Computed values

P on Si's site with added H near the interface of nitrided SiO2 on the polar faces of 4H-SiC, 5.8 Å into the 4H-SiC from interface 1, the Si face, (0001), of 4H-SiC against nitrided SiO2 by HISS (remark: one site in one model; a metastable level in HSE06; the passivant doesn't stay bonded at the defect; the same calculation in HSE06 missed its lab check) -> trap energy E_T − E_V for the +2/+1 transition, with E_V of 4H-SiC 1.87 eV